Compound	Symmetry	Method	Result
mertieite (Pd8Sb3)	-	DFT-r2SCAN	formation energy -0.45 eV/atom
Cd4TeS3	R3m	HSE06+D3	computed band gap 0.71 eV